Simulation summary

compound & space group & method & bulk modulus K [GPa] \\
\hline
Cu2Ga6As3PTe4 & Fmm2 & PET-MAD-S 1.6+D3(BJ) (machine-learned potential) & 60 \\
SrMn2Si2 & Fmmm & SevenNet-l3i5 (machine-learned potential) & 62 \\
rhombohedral CsClF6 & R-3m & PET-MAD-S 1.6 (machine-learned potential) & 13 \\
rhombohedral RuNi4Si10 & R-3m & r2SCAN & 165 \\
monoclinic La4Zn4SiGe3 & C2 & MACE-MPA-0 (machine-learned potential) & 68 \\
orthorhombic Pt4Zn3Au & Fmm2 & PBEsol & 198 \\
rhombohedral MgAl2SnO6 & R3 & PBEsol & 194 \\
tetragonal LaAgF4 & P4/mmm & PET-MAD-S 1.6 (machine-learned potential) & 72 \\